DFT results

Q: What does r2SCAN+rVV10 give for YBiSe3 (P21/m) (calculated at 300 K)?
A: The frequency below which heat is carried in 100 nm grains (50%) is 38 cm-1 and the frequency below which heat is carried in 100 nm grains (90%) is 129 cm-1.

Task: estimate the r2SCAN result for Na2Cu(NO3)4 (P21/c).
Answer: isochoric specific heat at 298 K 0.847 J/(g K)